Calculated properties

Compound  Symmetry  System  Method  Remark  Result
diamond cubic Si  -  Co interstitial defect (Co_i), in the energetically most favorable arrangement on its migration route  PBEsol  the same calculation in r2SCAN missed its lab check  elastic dipole P at charge +1, Fermi level at the valence band maximum, with Pij = P δij (positive for expansion of the host) 0.1 eV
zinc blende SiGe  F-43m  Se replacing Si (Se_Si), ordered phase of the alloy, minimum-energy defect configuration at each q  HSE06  not checked against measurements  elastic dipole P at charge +1, Fermi level at the valence band maximum, with Pij = P δij (positive for expansion of the host) 4.9 eV
bcc W  -  substitutional Sb dopant (Sb_W)  RPBE  the same calculation in PBEsol missed its lab check  triply degenerate eigenvalue of the elastic dipole tensor (> 0 for dilatation of the crystal) 7.0 eV